Relaxed structures from a DFT study of these cases:
- Br in place of one Mo atom 2.3 Å below the Mo/Si-terminated tetragonal MoSi2(110) surface
- Br in place of one Mo atom 4.6 Å below the Mo/Si-terminated tetragonal MoSi2(110) surface

They can include metastable forms, forms that only their symmetry keeps from distorting, and reference structures, such as a clean host or a free molecule. Many lattices were held, and may come from another functional. Learned potentials proposed many of the starting structures, and made any amorphous part.

A slab (1 Br, 17 Mo and 36 Si atoms), relaxed in rev-vdW-DF2 with the first 18 atoms held:
54
Lattice="7.8727 0 0 -3.9298 6.8142 0 0 0 24.9" pbc="T T F"
Si -0.647 1.121 5.5
Mo 1.969 1.136 5.5
Si 4.585 1.15 5.5
Mo -1.965 3.407 5.5
Si 0.651 3.421 5.5
Si 3.292 3.393 5.5
Si -3.283 5.693 5.5
Si -0.642 5.664 5.5
Mo 1.974 5.678 5.5
Mo 0 0 7.773
Si 2.616 0.014 7.773
Si -1.318 2.286 7.773
Si 1.322 2.257 7.773
Mo 3.938 2.271 7.773
Si -2.612 4.529 7.773
Mo 0.004 4.543 7.773
Si 2.62 4.557 7.773
Si 1.327 6.8 7.773
Mo 1.965 1.133 10.041
Si 4.585 1.15 10.048
Si 7.224 1.124 10.038
Mo -1.961 3.409 10.036
Si 0.652 3.421 10.044
Si 3.292 3.393 10.048
Si -3.282 5.69 10.038
Si -0.642 5.665 10.044
Mo 1.974 5.679 10.054
Mo 0.009 0.006 12.317
Si 2.631 0.014 12.307
Si 1.33 2.27 12.308
Mo 3.943 2.275 12.307
Si 6.546 2.282 12.302
Mo -0.009 4.535 12.324
Si 2.622 4.545 12.345
Si 5.254 4.523 12.301
Si 1.317 6.807 12.345
Si -0.631 1.104 14.543
Si -3.291 5.716 14.542
Mo 1.99 1.147 14.559
Si 0.652 3.423 14.604
Mo 5.876 3.389 14.6
Si -0.641 5.665 14.606
Mo 1.966 5.674 14.607
Si 4.566 1.166 14.671
Si 3.296 3.368 14.67
Mo 0.054 0.033 16.72
Si -1.209 2.19 16.711
Si -2.639 4.675 16.714
Si 2.623 0.034 16.828
Si 1.338 2.255 16.823
Mo -0.046 4.514 16.769
Si 2.603 4.6 16.915
Si 1.361 6.754 16.916
Br -1.628 3.617 18.917

A slab (1 Br, 17 Mo and 36 Si atoms), relaxed in rev-vdW-DF2 with the first 18 atoms held:
54
Lattice="7.8727 0 0 -3.9298 6.8142 0 0 0 24.9" pbc="T T F"
Si -0.647 1.121 5.5
Mo 1.969 1.136 5.5
Si 4.585 1.15 5.5
Mo -1.965 3.407 5.5
Si 0.651 3.421 5.5
Si 3.292 3.393 5.5
Si -3.283 5.693 5.5
Si -0.642 5.664 5.5
Mo 1.974 5.678 5.5
Mo 0 0 7.773
Si 2.616 0.014 7.773
Si -1.318 2.286 7.773
Si 1.322 2.257 7.773
Mo 3.938 2.271 7.773
Si -2.612 4.529 7.773
Mo 0.004 4.543 7.773
Si 2.62 4.557 7.773
Si 1.327 6.8 7.773
Si -0.649 1.124 10.039
Mo 1.965 1.133 10.041
Si 4.586 1.15 10.047
Mo -1.961 3.409 10.036
Si 0.652 3.421 10.044
Si 3.292 3.393 10.049
Si -3.282 5.69 10.037
Si -0.642 5.665 10.045
Mo 1.974 5.679 10.053
Mo 0.009 0.006 12.316
Si 2.632 0.015 12.308
Si 1.33 2.271 12.306
Mo 3.943 2.275 12.307
Si 6.546 2.282 12.302
Mo -0.009 4.536 12.323
Si 2.622 4.546 12.345
Si 5.255 4.524 12.301
Si 1.317 6.808 12.347
Si -0.632 1.102 14.54
Si -3.288 5.716 14.545
Mo 1.99 1.148 14.557
Si 0.654 3.423 14.606
Mo 5.876 3.391 14.599
Si -0.639 5.665 14.603
Mo 1.969 5.672 14.608
Si 4.566 1.167 14.678
Si 3.297 3.369 14.665
Mo 0.055 0.033 16.719
Si -1.184 2.195 16.699
Si -2.649 4.661 16.725
Si 2.617 0.025 16.82
Si 1.357 2.258 16.829
Mo -0.047 4.518 16.769
Si 2.596 4.615 16.922
Si 1.354 6.768 16.915
Br -1.658 3.682 18.921

A slab (1 Br, 17 Mo and 36 Si atoms), relaxed in rev-vdW-DF2 with the first 18 atoms held:
54
Lattice="7.8727 0 0 -3.9298 6.8142 0 0 0 24.9" pbc="T T F"
Si -0.647 1.121 5.5
Mo 1.969 1.136 5.5
Si 4.585 1.15 5.5
Mo -1.965 3.407 5.5
Si 0.651 3.421 5.5
Si 3.292 3.393 5.5
Si -3.283 5.693 5.5
Si -0.642 5.664 5.5
Mo 1.974 5.678 5.5
Mo 0 0 7.773
Si 2.616 0.014 7.773
Si -1.318 2.286 7.773
Si 1.322 2.257 7.773
Mo 3.938 2.271 7.773
Si -2.612 4.529 7.773
Mo 0.004 4.543 7.773
Si 2.62 4.557 7.773
Si 1.327 6.8 7.773
Mo 1.979 1.141 10.035
Si 4.595 1.151 10.039
Mo -1.965 3.407 10.033
Si 0.644 3.414 10.036
Si 3.299 3.4 10.036
Si -0.652 5.663 10.039
Mo 1.964 5.673 10.035
Si 7.219 1.132 10.072
Si -3.276 5.682 10.073
Mo 0 0 12.295
Si 5.261 0.001 12.295
Si 1.305 2.266 12.289
Mo 3.932 2.267 12.305
Mo 0.011 4.547 12.305
Si 2.638 4.547 12.289
Si -1.318 6.812 12.295
Si -1.336 2.318 12.439
Si 5.279 4.496 12.438
Mo 1.927 1.108 14.527
Mo 2.017 5.705 14.527
Si -0.628 1.107 14.59
Si 4.518 1.142 14.557
Si 3.227 3.344 14.574
Si 0.714 3.469 14.574
Si -0.57 5.675 14.557
Si 4.57 5.709 14.588
Br -1.969 3.416 16.092
Mo 0 0 16.824
Si 2.622 0.072 16.794
Mo 3.826 2.186 16.77
Mo 0.118 4.629 16.77
Si 1.323 6.744 16.795
Si 1.286 2.291 16.891
Si 2.658 4.524 16.893
Si 6.274 1.606 18.057
Si -2.324 5.212 18.062

A slab (1 Br, 17 Mo and 36 Si atoms), relaxed in rev-vdW-DF2 with the first 18 atoms held:
54
Lattice="7.8727 0 0 -3.9298 6.8142 0 0 0 24.9" pbc="T T F"
Si -0.647 1.121 5.5
Mo 1.969 1.136 5.5
Si 4.585 1.15 5.5
Mo -1.965 3.407 5.5
Si 0.651 3.421 5.5
Si 3.292 3.393 5.5
Si -3.283 5.693 5.5
Si -0.642 5.664 5.5
Mo 1.974 5.678 5.5
Mo 0 0 7.773
Si 2.616 0.014 7.773
Si -1.318 2.286 7.773
Si 1.322 2.257 7.773
Mo 3.938 2.271 7.773
Si -2.612 4.529 7.773
Mo 0.004 4.543 7.773
Si 2.62 4.557 7.773
Si 1.327 6.8 7.773
Mo 1.977 1.14 10.029
Si 4.597 1.15 10.044
Mo -1.965 3.407 10.023
Si 0.645 3.41 10.03
Si 3.299 3.405 10.045
Si -0.656 5.667 10.038
Mo 1.966 5.674 10.032
Si 7.22 1.127 10.083
Si 4.594 5.684 10.075
Mo -0.001 0 12.316
Si 2.623 0.004 12.296
Si 5.246 0.002 12.315
Si 1.309 2.276 12.28
Mo 3.929 2.27 12.29
Mo 0.004 4.545 12.271
Si 2.632 4.543 12.31
Si 6.53 2.314 12.424
Si 5.269 4.5 12.443
Mo 1.935 1.136 14.506
Si 0.59 3.428 14.545
Si -0.697 5.548 14.516
Mo 1.983 5.679 14.526
Si 7.22 1.109 14.592
Si 4.616 1.197 14.611
Si 3.287 3.372 14.6
Si 4.587 5.661 14.692
Si -1.152 6.808 16.556
Si 1.22 2.324 16.713
Mo 0.006 4.58 16.735
Mo 3.829 2.219 16.807
Si 2.584 4.549 16.819
Mo -3.881 6.799 16.816
Si 1.382 6.721 16.87
Br 5.964 2.993 18.052
Si -2.246 5.604 18.206
Si 2.164 1.198 18.607

A slab (1 Br, 17 Mo and 36 Si atoms), relaxed in rev-vdW-DF2 with the first 18 atoms held:
54
Lattice="7.8727 0 0 -3.9298 6.8142 0 0 0 24.9" pbc="T T F"
Si -0.647 1.121 5.5
Mo 1.969 1.136 5.5
Si 4.585 1.15 5.5
Mo -1.965 3.407 5.5
Si 0.651 3.421 5.5
Si 3.292 3.393 5.5
Si -3.283 5.693 5.5
Si -0.642 5.664 5.5
Mo 1.974 5.678 5.5
Mo 0 0 7.773
Si 2.616 0.014 7.773
Si -1.318 2.286 7.773
Si 1.322 2.257 7.773
Mo 3.938 2.271 7.773
Si -2.612 4.529 7.773
Mo 0.004 4.543 7.773
Si 2.62 4.557 7.773
Si 1.327 6.8 7.773
Mo 1.968 1.131 10.044
Si 7.215 1.123 10.041
Si 4.571 1.174 10.005
Mo -1.96 3.406 10.044
Si 0.665 3.422 10.035
Si -0.639 5.675 10.041
Si 4.583 5.681 10.035
Si 3.311 3.359 10.125
Mo 1.963 5.697 10.058
Mo 7.858 0.004 12.322
Si -1.132 2.329 12.28
Si 1.344 2.252 12.311
Si 5.254 4.507 12.311
Mo 0.008 4.558 12.322
Si -1.444 6.689 12.28
Si 2.662 4.485 12.354
Si 1.446 6.593 12.382
Br 4.152 1.902 13.112
Mo 2.042 1.126 14.566
Mo 5.88 3.339 14.567
Mo 2.019 5.6 14.634
Si -0.59 1.103 14.68
Si 0.655 3.382 14.669
Si -0.655 5.606 14.68
Si -3.251 5.67 14.669
Si 3.24 3.483 15.016
Si 4.781 0.809 15.31
Mo -0.022 4.495 16.802
Mo -3.875 6.813 16.803
Si 1.329 2.212 16.999
Mo 3.95 2.251 16.955
Si -2.576 4.501 16.998
Si -1.288 2.288 17.058
Si 2.602 4.59 17.149
Si -1.331 6.804 17.059
Si 1.395 6.682 17.581

A slab (1 Br, 17 Mo and 36 Si atoms), relaxed in rev-vdW-DF2 with the first 18 atoms held:
54
Lattice="7.8727 0 0 -3.9298 6.8142 0 0 0 24.9" pbc="T T F"
Si -0.647 1.121 5.5
Mo 1.969 1.136 5.5
Si 4.585 1.15 5.5
Mo -1.965 3.407 5.5
Si 0.651 3.421 5.5
Si 3.292 3.393 5.5
Si -3.283 5.693 5.5
Si -0.642 5.664 5.5
Mo 1.974 5.678 5.5
Mo 0 0 7.773
Si 2.616 0.014 7.773
Si -1.318 2.286 7.773
Si 1.322 2.257 7.773
Mo 3.938 2.271 7.773
Si -2.612 4.529 7.773
Mo 0.004 4.543 7.773
Si 2.62 4.557 7.773
Si 1.327 6.8 7.773
Mo 1.96 1.128 10.029
Si 4.585 1.17 9.957
Si 0.659 3.421 10.041
Si -0.634 5.679 10.049
Si 4.588 5.679 10.046
Si 7.218 1.128 10.058
Mo -1.96 3.405 10.055
Si 3.308 3.358 10.1
Mo 1.971 5.694 10.069
Mo -0.001 0.009 12.344
Si -1.206 2.333 12.345
Si 1.276 2.269 12.307
Mo 0.019 4.539 12.337
Si -1.483 6.573 12.272
Si 2.689 4.437 12.382
Si 5.193 4.389 12.374
Si 1.489 6.538 12.389
Br 3.973 1.629 12.855
Mo 2.052 1.15 14.588
Si -0.556 1.148 14.677
Mo -1.904 3.42 14.652
Si 0.706 3.422 14.685
Si -3.214 5.707 14.694
Si -0.599 5.651 14.709
Mo 2.046 5.651 14.672
Si 3.344 3.482 14.886
Si 4.838 1.01 15.098
Mo 0.092 0.032 16.815
Mo 0.057 4.535 16.833
Mo 3.992 2.27 16.907
Si 2.664 0.029 17.02
Si 1.393 2.239 16.952
Si -2.525 4.53 17.017
Si -1.254 2.32 17.054
Si 2.675 4.584 17.067
Si 1.452 6.712 17.256
